First-principles data

compound, symmetry, functional, result
SbBrO2F6, P2/c, r2SCAN+rVV10, frequency of the highest phonon mode 1011 cm^-1; frequency of the highest longitudinal optical (LO) mode at the Γ point 1011 cm^-1; phonon band center 311 cm^-1; TD derived from the average phonon frequency 596 K; widest phononic band gap 267 cm^-1; zero-point energy (ZPE) 57.8 meV per atom
lanthanum manganese germanide (LaMn2Ge2), "I4/mmm, No. 139", r2SCAN meta-GGA, frequency of the highest phonon mode 240 cm^-1; phonon band center 155 cm^-1; TD derived from the average phonon frequency 298 K; widest phononic band gap 0 cm^-1; zero-point energy (ZPE) 28.9 meV per atom; specific isochoric heat capacity cv at T = 298 K 0.300 J/(g K)
ErPt3, Pm-3m, r2SCAN meta-GGA, frequency of the highest phonon mode 168 cm^-1; phonon band center 116 cm^-1; TD derived from the average phonon frequency 222 K; widest phononic band gap 0 cm^-1; zero-point energy (ZPE) 21.6 meV per atom; specific isochoric heat capacity cv at T = 298 K 0.129 J/(g K)
MnPtTeO6, P-31c, r2SCAN+U, frequency of the highest phonon mode 676 cm^-1; phonon band center 390 cm^-1; TD derived from the average phonon frequency 748 K; widest phononic band gap 120 cm^-1; zero-point energy (ZPE) 72.5 meV per atom; specific isochoric heat capacity cv at T = 298 K 0.346 J/(g K)
GaAgGeO4, "I-4, No. 82", r2SCAN meta-GGA, frequency of the highest phonon mode 861 cm^-1; frequency of the highest longitudinal optical (LO) mode at the Γ point 851 cm^-1; phonon band center 355 cm^-1; TD derived from the average phonon frequency 681 K; widest phononic band gap 201 cm^-1; zero-point energy (ZPE) 66.0 meV per atom
ScTeO3F, "Pnna, No. 52", r2SCAN meta-GGA, frequency of the highest phonon mode 851 cm^-1; frequency of the highest longitudinal optical (LO) mode at the Γ point 839 cm^-1; phonon band center 333 cm^-1; TD derived from the average phonon frequency 639 K; widest phononic band gap 25 cm^-1; zero-point energy (ZPE) 61.9 meV per atom
InRbP2O7, "P21/c, No. 14", r2SCAN meta-GGA, frequency of the highest phonon mode 1265 cm^-1; frequency of the highest longitudinal optical (LO) mode at the Γ point 1265 cm^-1; phonon band center 466 cm^-1; TD derived from the average phonon frequency 893 K; widest phononic band gap 146 cm^-1; zero-point energy (ZPE) 86.6 meV per atom
manganese iron fluoride (MnFeF5), "C2/c, No. 15", r2SCAN+U, frequency of the highest phonon mode 659 cm^-1; frequency of the highest longitudinal optical (LO) mode at the Γ point 659 cm^-1; phonon band center 262 cm^-1; TD derived from the average phonon frequency 503 K; widest phononic band gap 0 cm^-1; zero-point energy (ZPE) 48.7 meV per atom